Computed values

Task: estimate the r²SCAN result for N3Nb2 (space group P-4m2, no. 115).
Answer: volumetric mass density 7.36 g cm⁻³, cohesive energy (E_coh) 6.56 eV per atom and DOS at E_F 0.231 per eV per atom

Task: estimate the HSE result for H2Si2C2O (space group P-3m1, no. 164).
Answer: calculated E_g (direct) 5.20 eV

Task: estimate the r2SCAN+rVV10 result for Mg2P4SiSn (space group Pc, no. 7).
Answer: ΔH_f -0.46 eV per atom

Task: estimate the r2SCAN+rVV10 result for As8BrIn23MnSe23 (space group Cm, no. 8) (remark: the magnetic order is undecided).
Answer: maximum atomic magnetic moment μ_max 4.22 μB, μ_0M 0.00 T and magnetic energy difference ΔE = E_other − E_FM (lowest-energy other order) -1 meV per magnetic atom